First-principles data

Task: estimate the r2SCAN+rVV10 result for the band of the symmetric Hf-N stretch of N bonded to two C and Hf (mixed with the rock of CH3 bonded to C; one mode per cell) at the reacting site after the step Hf(NEtMe)4 → Hf(NEtMe)3* + NEtMe* on α-quartz SiO2(0001), bare and siloxane-reconstructed (1.4 nm² cell) (remark: the product may have lower forms).
Answer: mean length of the stretching bonds 2.032 Å, Cartesian force constant between the bond's two atoms (along the bond) 18.6 eV/Å² and share of the named motion in the band 30 %